Simulation summary

CoPtCl<sub>6</sub> (cobalt platinum chloride) (C2/c)
functional: r2SCAN+U+rVV10
mean spins with what they induce (Co): 3 μB

Ruddlesden-Popper Sr<sub>3</sub>Co<sub>2</sub>O<sub>7</sub>
functional: DFT (r2SCAN)
mean spins with what they induce (Co): 2.35 μB

Ba<sub>4</sub>MnSn<sub>3</sub>O<sub>12</sub> (barium manganese tin oxide) (Im-3m)
functional: r2SCAN+U
mean spins with what they induce (Mn): 3 μB

C<sub>9</sub>H<sub>8</sub>MnO<sub>8</sub> (P-1)
functional: r2SCAN+rVV10
mean spins with what they induce (Mn): 5 μB

LiFe<sub>2</sub>I<sub>6</sub> (lithium iron iodide) (C2/c)
functional: r2SCAN+U+rVV10
mean spins with what they induce (Fe): 4.5 μB

CoIn2Se4 (I-4)
functional: r2SCAN+rVV10
mean spins with what they induce (Co): 3 μB

Cu1 P2 S6 V1 (P1)
functional: r2SCAN+rVV10
mean spins with what they induce (V): 2 μB

Li4 O6 Rh1 Si1 (C2)
functional: DFT (r2SCAN)
mean spins with what they induce (Rh): 1 μB